pyrite-type ZnSe2 (space group Pa-3); DFT-r2SCAN; energy of formation -0.43 eV/atom
O₅TiTlV (space group Pnma, No. 62); r²SCAN+U; energy of formation -2.45 eV/atom
BiLa₃S₆ (space group R3̄, No. 148); r²SCAN+rVV10; energy of formation -1.95 eV/atom
H₄NiSr₂ (space group Pnma, No. 62); DFT-r2SCAN; energy of formation -0.56 eV/atom
NZr (space group P6₃/mmc, No. 194); DFT-PBEsol; energy of formation -1.94 eV/atom; vs experimental value: NZr (B1, Fm-3m): formation enthalpy -365.5 kJ/mol
t-Bi₂Pt; r²SCAN+D4; energy of formation -0.22 eV/atom
BeNb₅Si₂ (space group I4/mcm, No. 140); DFT-PBEsol; energy of formation -0.52 eV/atom
BeTe (space group P42/mnm); r²SCAN+rVV10; energy of formation -0.38 eV/atom